Computed values

[ωB97X-D3(BJ)] transition state of the gas-phase reaction Hf(CH3O)3Cp + SiH3OH → Hf(OSiH3)(CH3O)3 + CpH, singlet path; second reactant: a molecular model of a lone silanol, in its smallest model; surface modeled: silica: Hf-C distance (breaking bond) = 2.61 Å, Hf-C Mayer bond order (breaking bond) = 0.55, H-O distance (breaking bond) = 1.28 Å, H-O Mayer bond order (breaking bond) = 0.34, Hf-O distance (forming bond) = 2.12 Å, Hf-O Mayer bond order (forming bond) = 0.57
[HSE06 + Boltzmann transport with a constant mean free path] HfSb (Cmcm), r2SCAN structure, axes a < b < c (remark: the same calculation in r2SCAN missed its lab check; the mean Hall coefficient's sign depends on the scattering that is assumed): apparent carrier density from the size of the mean Hall coefficient at 295 K = 1.63 ×10²² cm⁻³, Hall mobility at 295 K per nm of mean free path = 1.35 cm²/(V s)
[rev-vdW-DF2] reaction Mo(C6H6)(CO)3* → Mo(cyclo[CCHCHCHCHCH])(CO)3* + H* on Mo(110) precovered with 11.4 O per nm², lateral cell area: 1.75 nm² (remark: the layer has a lower arrangement that the search missed; the layer rearranges into a higher form than its reference, and a lower one may exist): C-H distance in the transition state (breaking bond) = 1.64 Å, magnitude of the transition state's imaginary frequency (rigid slab) = 477 cm-1, net Bader charge on the adsorbate in the transition state = -1.56 e, zero-point correction to the forward barrier = -0.17 eV
[r²SCAN] Nb at the Mo(110)/Ru(0001) coincidence interface, one solute atom per 1.05 nm², with Ru strained 3% and 0.9% to fit a 15:16 surface-cell match at 24.7° rotation (remark: not checked against measurements; an idealized interface, with no sites tried inside the Ru): free-surface segregation energy from a substitutional site in bulk Mo (negative if bound) (solute on the Ru fracture surface) = 0.38 eV
[r²SCAN] bixbyite In2O3 (Ia-3), Si on In's site next to interstitial H, charge +2, on the In site with 6 O at 2.13 to 2.23 Å (remark: such values missed their lab check, which had only other elements): initial-state In 3d binding-energy shift from the perfect crystal (one atom 2.3 Å from the defect's centre, the lower in value of 2 sorts there) = 0.78 eV, initial-state In 3d binding-energy shift from the perfect crystal (one atom 2.3 Å from the defect's centre, the higher in value of 2 sorts there) = 0.98 eV, initial-state In 3d binding-energy shift from the perfect crystal (one atom 2.4 Å from the defect's centre) = 1.00 eV, initial-state In 3d binding-energy shift from the perfect crystal (one atom 4.0 Å from the defect's centre) = 0.91 eV, initial-state In 3d binding-energy shift from the perfect crystal (one atom 4.4 Å from the defect's centre) = 0.51 eV, initial-state In 3d binding-energy shift from the perfect crystal (one atom 4.5 Å from the defect's centre) = 0.47 eV
[r²SCAN] Mg on Hf's site in a stack of monoclinic HfO2(010) between Mo(110) electrodes with 5.6 more O per nm², 3.2 Å from the electrode's outer plane at interface 1, in the monoclinic HfO2, at a site bonded to 7 O, 9.4×10¹³ per cm² (remark: one site in one model): number of Bader electrons that the electrode gains from the defect = -0.70, length of the Mg atom's shortest bond, to O = 2.02 Å, Bader charge of the Mg atom = 1.77 e
[harmonic transition-state theory on optB88-vdW//rev-vdW-DF2] reaction Ru(Me-amd)2(CO)2* → Ru(CH3NC(CH3)NCH2)(Me-amd)(CO)2* + H* on Al-terminated RuAl(100), Me-amd: N,N'-dimethylacetamidinate (remark: the same calculation in rev-vdW-DF2 missed its lab check on barriers): log10 of the forward rate constant in s⁻¹ (200 °C) = -3.7, log10 of the forward rate constant in s⁻¹ (300 °C) = -0.8, log10 of the forward rate constant in s⁻¹ (400 °C) = 1.3, log10 of the backward rate constant in s⁻¹ (300 °C, per site at unit coverages) = -17.0, log10 of the reaction probability per collision from the gas (300 °C) = -1.8
[PBEsol on rescaled r²SCAN geometries] CoSi2 (Fm-3m), free-standing 0.61 nm thick (111) film, 6 atomic layers, both faces Si-terminated and cut 0.77 Å above the next Co layer, with 8.2 N atoms/nm² adsorbed in an ordered layer on the top face, 300 K, current along [10-1] (remark: not checked against measurements): ballistic conductance per width (Fermi level shifted by -0.2 eV) = 6.00 G₀/nm, ballistic conductance per width (Fermi level shifted by -0.1 eV) = 5.51 G₀/nm, ballistic conductance per width (Fermi level shifted by +0.1 eV) = 4.58 G₀/nm, ballistic conductance per width (Fermi level shifted by +0.2 eV) = 3.95 G₀/nm
[r²SCAN+rVV10] initially bare amorphous HfO2, after replacing 2.5 O per nm² by 2 F each, removal of one surface atom as HfF4(g), 1.20 nm² cell (remark: not checked against measurements; a rebuilt layer, which a real surface needn't reach; an upper bound; one patch of a glass that a learned potential made): removal energy (at the easiest site found, with any ligands taken from the surface) = 6.19 eV
[HSE06 on r²SCAN geometries] low-density a-InGaZnO4 model with ρ = 5.53 g·cm⁻³, Ga atom (bonded to 4 O; 3.83 Å from the defect) at interstitial H (charge -1; as H on metal; nearest metals In at 1.9 Å, In at 2.0 Å, Zn at 2.2 Å, Ga at 3.2 Å and Zn at 3.3 Å) (remark: such values missed their lab check; a learned potential made the glass; usually not the lowest form at this charge): quadrupole coupling C_Q of ⁷¹Ga = -12.7 MHz
[rev-vdW-DF2] SiHBr3 adsorbed on Si-terminated tetragonal WSi2(112) (remark: this method missed its lab check): adsorption energy (negative if bound) = -0.51 eV, formation energy (against HBr(g), SiH4(g) and H2(g)) = -2.80 eV
[RPBE//rev-vdW-DF2] CHCHO(a) → HCO(a) + CH(a) on the ruthenium (10-15) surface (remark: not checked against measurements): reaction energy (each species adsorbed separately) = -0.34 eV